Simulation summary

| compound | space group | method | rigidity modulus [GPa] | Young modulus [GPa] | ν | volumetric mass density [g/cm3] | bulk modulus (K) [GPa] | universal anisotropy factor A_U | experiment |
|---|---|---|---|---|---|---|---|---|---|
| NaCl-type ErBi | - | r2SCAN+rVV10 | 40.1 | 99.2 | 0.24 | 10.4 | 63.3 | 1.1 | - |
| C10H24N2O2 | P21 | r2SCAN+rVV10 | 6.3 | 16.3 | 0.29 | 1.21 | 12.5 | 1.2 | - |
| SrLaPSe | R3m | r2SCAN+rVV10 | 37.4 | 92.5 | 0.24 | 4.78 | 58.6 | 0.51 | - |
| Y6Ge2PSe3 | C2/m | r²SCAN | 52.3 | 128 | 0.22 | 5.34 | 76.3 | 0.44 | - |
| ZnFeF4 | Cmmm | r2SCAN+U | 35.3 | 96.2 | 0.36 | 4.60 | 115 | 2.1 | - |
| PaS3 | P21/m | r2SCAN+rVV10 | 21.9 | 55.8 | 0.28 | 5.95 | 30.5 | 5.3 | - |
| Ba3Al | Cmcm | r²SCAN | 6.6 | 16.6 | 0.26 | 3.56 | 11.3 | 0.68 | - |
| Y5TeSe4 | C2/m | r2SCAN+rVV10 | 35.2 | 92.4 | 0.31 | 5.98 | 81.6 | 4.2 | - |
| monoclinic CoSb2 | P21/c | r²SCAN | 72.4 | 177 | 0.22 | 8.34 | 106 | 0.85 | density = 8.34 g/cm³ (300 K) |
| Co2ScSbO6 | R3 | r2SCAN+U | 83.7 | 219 | 0.31 | 5.68 | 187 | 0.05 | - |
| beta-BaCu2S2 | - | r²SCAN | 32.1 | 84.0 | 0.31 | 5.71 | 72.6 | 0.55 | - |
| La8Ir3PdAu4 | R-3m | r²SCAN | 25.0 | 66.4 | 0.33 | 9.52 | 64.6 | 0.87 | - |